Simulation summary

[PBEsol0] ZnAl₂O₄ spinel, Zn-site Re, site fraction 1/8 (remark: doubtful: a missing or small moment may come from starting with too little spin, or none): computed widest DOS gap near the Fermi level E_F = 3.954 eV, M_tot per cell = 0.999 Bohr magnetons, largest atomic spin magnetic moment = 0.750 Bohr magnetons